DFT results

* BaMn2F6(11-20) slab (P-31m), terminated by 2 F, with F beneath, from the bulk band edges: r²SCAN+U IP 5.6 eV
* C4H4CdN4O6(001) slab (P21/c), terminated by H (out of HO), with H (out of HN), N, C, N, CH (out of CHO), C, H, C, C, H, C, CHO, N, O, C, N, HN, HO, O, N, Cd, O, 2 O, O, Cd, N, O, HO, HN, N, C, O, N and CHO beneath, from the bulk band edges: HSE06 IP 7.5 eV
* ErPtSb (F-43m), (311) surface, ending in Pt over Sb, from the bulk band edges: HSE06 (remark: 4f levels left out) IP 4.5 eV
* monoclinic potassium gadolinium double tungstate(110) slab, terminated by 3 O, with W2O2 beneath, from the bulk band edges: HSE06 IP 7.1 eV
* SnSiS3(010) slab (P21/c), Sn-terminated, with S and S beneath, from the bulk band edges: HSE06 IP 5.3 eV
* indium tantalate(010) slab (Pnc2), O-terminated, with O beneath, from the bulk band edges: r2SCAN IP 9.2 eV
* cubic perovskite CsHgF3(210) slab, terminated by half a layer of CsF, with HgF2 beneath, from the bulk band edges: HSE06 IP 6.4 eV
* CsPbPSe4(010) slab (Pnma), terminated by half a layer of Se, with CsPbPSe2 beneath, from the bulk band edges: HSE06 IP 5.6 eV
* AgCuPO4 (Pbca), (001) surface, ending in Ag over O, from the bulk band edges: HSE06 IP 7.0 eV
* CdZnSeS(10-12) slab (P3m1), terminated by half a layer of Cd, with S beneath, from the bulk band edges: r2SCAN IP 6.4 eV
* MgCr2O4 (Fd-3m), (110) surface, ending in half a plane of O over half a plane of Cr, half a plane of O and MgCrO2, from the bulk band edges: r²SCAN+U IP 5.9 eV
* high-pressure cubic palladium(II) fluoride(110) slab, terminated by half a layer of Pd2F2, with F beneath, from the bulk band edges: r2SCAN IP 7.2 eV
* α-MnSe (Fm-3m), (311) surface, ending in half a plane of Se over Mn, from the bulk band edges: HSE06 IP 5.6 eV
* Pr2Be2GeO7(201) slab (P-421m), terminated by 2 O, with O beneath, from the bulk band edges: HSE06 (remark: 4f levels left out) IP 7.1 eV
* clinopyroxene zinc metasilicate(100) slab (C2/c), terminated by half a layer of Zn, with 2 O beneath, from the bulk band edges: r2SCAN IP 6.5 eV
* wurtzite-stannite Cu2MnGeS4(010) slab, terminated by 2 S, with 2 Cu beneath, from the bulk band edges: HSE06 IP 5.9 eV